The initial uptake of pentakis(dimethylamido)tantalum with no inhibitor on bare Cu(111) versus methylated amorphous SiO2 (a model of SiOCH), with 2.8 Si-CH3 and 1.4 OH per nm² (precursor at 10 Pa) was studied in transition-state theory on rev-vdW-DF2//r²SCAN+rVV10 (no better than guessing on published processes) (remark: this method missed its lab check on sticking probabilities; first steps on ideal surfaces, not a film's selectivity; one patch of a glass that a learned potential made; the slab may have a lower form; this approach missed its lab check on selectivity; uptake on Cu(111) may be too high), where its log10 of the uptake rate ratio of Cu(111) to SiOCH at 150 °C equals -0.9, its log10 of the uptake rate ratio of Cu(111) to SiOCH at 250 °C equals -1.8 and its log10 of the uptake rate ratio of Cu(111) to SiOCH at 350 °C equals -2.2.